Calculated properties

| formula | symmetry | system | functional | θD from elastic constants [K] |
|---|---|---|---|---|
| CsBiS2 (cesium bismuth sulfide) | No. 160 | - | PBEsol | 204.8 |
| Cs2AuCuTe2 | C2/m | - | PBEsol | 90.58 |
| Cd2SeTe | Pmn21 | - | r²SCAN | 171.4 |
| Pt-Cu compound PtCu5 | No. 65 | at 5 GPa | r²SCAN | 346.5 |
| Ba-Ca-Pb compound BaCaPb | No. 129 | - | r²SCAN | 168.6 |
| MgZn3Te4 (magnesium zinc telluride) | No. 115 | - | PBEsol | 209.3 |
| Ca2MgO3 (calcium magnesium oxide) | No. 71 | - | r²SCAN | 718.8 |
| ClNaO2 | No. 63 | - | vdW-DF2 | 260.2 |
| Mn-Ni-Ga compound MnNi2Ga3 | No. 123 | on the lattice of MnNi2Al3 | PBEsol | 372.6 |
| CaOSe2Si | No. 19 | - | PBEsol | 295.2 |
| Cd2HgS3 (cadmium mercury sulfide) | No. 44 | - | GAM | 199.2 |
| B6InN4P3 | No. 44 | - | PET-OMat-S (machine-learned potential) | 919.8 |
| Ba2Cu2Cd2O5 (barium copper cadmium oxide) | No. 12 | - | HSE06 | 223.7 |
| Zn-Ti-Ga compound ZnTiGa2 | No. 123 | - | PBEsol | 436.6 |
| perovskite MgGeO3 | Pnma | - | SG4 | 748.1 |
| Ti-Ni compound TiNi3 | No. 166 | - | PET-OMat-S (machine-learned potential) | 490.6 |